First-principles data

magnesium zinc oxide Mg4ZnO5 in C2/c / r2SCAN+rVV10 / density: 4.33 g/cc / energy relative to competing phases: 13 meV atom⁻¹ / crystal binding energy relative to isolated atoms: 5.06 eV per atom
elemental tantalum (Ta) in P4_132 / r2SCAN / density: 16.16 g/cc / energy relative to competing phases: 154 meV atom⁻¹ / crystal binding energy relative to isolated atoms: 7.81 eV per atom / N(EF): 0.75 per eV per atom [measured: Ta (Im-3m): cohesive energy = 8.1 eV per atom (0 K); Ta (cubic, Im-3m): density = 16.6 g/cm³]
sodium strontium thorium nitride Na2SrTh2N4 in R-3m / r2SCAN+rVV10 / density: 7.19 g/cc / energy relative to competing phases: 31 meV atom⁻¹ / crystal binding energy relative to isolated atoms: 5.20 eV per atom
Co-Ni-Os-Pt compound Co4Ni16OsPt19 in I-4 / r2SCAN / density: 16.00 g/cc / energy relative to competing phases: 21 meV atom⁻¹ / crystal binding energy relative to isolated atoms: 5.35 eV per atom / N(EF): 0.79 per eV per atom
Na4RuIr3Ge4 in P-42m / r2SCANh / density: 7.50 g/cc / energy relative to competing phases: 13 meV atom⁻¹
C3PbSnTa2Zr2 in P3m1 / r2SCAN / density: 10.57 g/cc / crystal binding energy relative to isolated atoms: 6.86 eV per atom / N(EF): 0.219 per eV per atom
GeOsS in P2_12_12_1 / r2SCAN+rVV10 / density: 10.23 g/cc / energy relative to competing phases: 17 meV atom⁻¹ / crystal binding energy relative to isolated atoms: 5.56 eV per atom
CuTiSe2 in Pm / optB86b-vdW / density: 5.83 g/cc / N(EF): 0.286 per eV per atom
Pd-Cu-Ag-Au compound Pd3Cu21Ag2Au10 in C2/m / r2SCAN / density: 12.82 g/cc / energy relative to competing phases: 30 meV atom⁻¹ / crystal binding energy relative to isolated atoms: 3.77 eV per atom / N(EF): 0.26 per eV per atom
Sc8Hf6N9 in R-3m / r2SCAN / density: 8.15 g/cc / energy relative to competing phases: 25 meV atom⁻¹ / crystal binding energy relative to isolated atoms: 6.63 eV per atom / N(EF): 0.17 per eV per atom
BiS2SbSe in Pnma / vdW-DF-cx / density: 6.23 g/cc / energy relative to competing phases: 14 meV atom⁻¹
lithium strontium zirconium oxide LiSr23Zr4O32 in Cm / PBE0 / density: 4.65 g/cc / energy relative to competing phases: 49 meV atom⁻¹